Calculated properties

monoclinic LaSi4Zr3 (Pm, no. 6), -0.75% biaxial strain in the (001) plane by PET-MAD-S 1.6 (machine-learned potential) => energy relative to the unstrained cell 1.316 meV/atom, mean in-plane stress, positive in tension -1.493 GPa
zinc-blende CdO, -0.75% biaxial strain in the (001) plane by LAK => energy relative to the unstrained cell 0.423 meV/atom, mean in-plane stress, positive in tension -0.484 GPa
monoclinic AlN8Sc6Y (C2/m, no. 12), +1.6% uniaxial strain along [001] by PET-OMAD-S (machine-learned potential) => energy relative to the unstrained cell 2.885 meV/atom, uniaxial stress, positive in tension 4.995 GPa
SiGe (R-3m), -1.5% biaxial strain in the (11-20) plane, other dimensions held by Tersoff (force field) => energy relative to the unstrained cell 6.620 meV/atom, mean in-plane stress, positive in tension -3.435 GPa
monoclinic FeLiO8S2 (C2/m, no. 12), +1.5% biaxial strain in the (100) plane, other dimensions held by SevenNet-l3i5 (machine-learned potential) => energy relative to the unstrained cell 1.650 meV/atom, mean in-plane stress, positive in tension 1.368 GPa
rhombohedral B2NP (R3m, no. 160), +2% biaxial strain in the (0001) plane by GFN1-xTB (tight binding) => energy relative to the unstrained cell 10.08 meV/atom, mean in-plane stress, positive in tension 8.897 GPa
tetragonal Ba2O6TiZr (P4/mmm, no. 123), -2% uniaxial strain along [100] by DFT (PBEsol) => energy relative to the unstrained cell 4.775 meV/atom, uniaxial stress, positive in tension -5.450 GPa
monoclinic Al3Ga2InN6 (Cm, no. 8), -0.5% uniaxial strain along [001] by PET-OMAD-S (machine-learned potential) => energy relative to the unstrained cell 0.277 meV/atom, uniaxial stress, positive in tension -1.505 GPa
cubic perovskite BaO3Ti, -4.5% biaxial strain in the (001) plane, other dimensions held by rigid-ion Morse (force field) => energy relative to the unstrained cell 68.15 meV/atom, mean in-plane stress, positive in tension -21.45 GPa
tetragonal O6Sr2TiZr (P4/mcc, no. 124), +2% biaxial strain in the (001) plane by DFT (PBEsol) => energy relative to the unstrained cell 9.035 meV/atom, mean in-plane stress, positive in tension 5.763 GPa
AuAg3 (Cmmm), +1.5% uniaxial strain along [001] by PET-OMat-S (machine-learned potential) => energy relative to the unstrained cell 0.501 meV/atom, uniaxial stress, positive in tension 0.610 GPa
Si7C (P3m1), +1.6% uniaxial strain along [11-20] by PW91 (remark: doubtful: it includes the strain energy of another functional's geometry) => energy relative to the unstrained cell 1.711 meV/atom
PdTiMoSe6, sheet, +2.4% biaxial strain in its plane by SevenNet-l3i5 (machine-learned potential) => energy relative to the unstrained cell 6.655 meV/atom, mean in-plane stress, positive in tension 1.283 N/m
CdHgTe2 (P3m1), +2.4% uniaxial strain along [1-100] by Stillinger-Weber (force field) => energy relative to the unstrained cell 2.845 meV/atom, uniaxial stress, positive in tension 1.133 GPa
monoclinic O5TaV (P21/m, no. 11), +1% biaxial strain in the (100) plane by PET-OMAD-S (machine-learned potential) => energy relative to the unstrained cell 3.337 meV/atom, mean in-plane stress, positive in tension 4.122 GPa
monoclinic S3Sb2 (C2/m, no. 12), +3% biaxial strain in the (001) plane by MACE-MPA-0+D3(BJ) (machine-learned potential) => energy relative to the unstrained cell 6.470 meV/atom, mean in-plane stress, positive in tension 1.332 GPa